RbAgLaCl5 (C2/c) / r²SCAN+rVV10 shifted to the HSE06 gap / n(0) 1.71 / optical permittivity ε_opt 2.92 / n(589 nm) 1.74 / optical birefringence (λ → ∞) 0.037 / birefringence Δn at 589 nm 0.042 / Abbe value 35
NiPt2S4 (Fd-3m) / r²SCAN shifted to the HSE06 gap / n(0) 4.75 / optical permittivity ε_opt 22.6 / n(589 nm) 4.59 / photon energy hν at the 1 per micron onset of direct absorption 1.13 eV / calculated absorption edge offset above E_g 0.62 eV / photon energy hν at the 10 per micron onset of direct absorption 1.34 eV